tetragonal LaCaSi4 (I-4m2) | r2SCAN+rVV10 | magnetic moment per atom 0.0 Bohr magnetons per atom